Simulation summary

A gallium-on-tin substitution (GaSn) in dicalcium stannate (Ca₂SnO₄) (Pbam) (1 of 8 replaced) was studied in MACE-MPA-0 (machine-learned potential), where its substitution energy E_sub equals 0.80 eV.
A zinc-on-mercury substitution (ZnHg) in HgGeSe (P3m1) (1 of 9 replaced) was studied in HSE06 hybrid DFT (remark: doubtful: it includes the strain energy of another functional's geometry), where its substitution energy E_sub equals 0.03 eV.
Ge substituting for Pb in K2PbSeTe (P-1) (1 in 6) was studied in DFT-LDA (remark: doubtful: it includes the strain energy of another functional's geometry), where its substitution energy E_sub equals 0.20 eV.
A silicon-on-germanium substitution (SiGe) (4-fold site) in Sr₂Ir₄InGe₃ (C222) (1 of 9 replaced) was studied in DFT (PBEsol), where its substitution energy E_sub equals -0.29 eV.